Calculated properties

* ZrRuCo4 (space group F-43m, No. 216): MACE-MPA-0 (machine-learned potential) volume 13.0 A^3/atom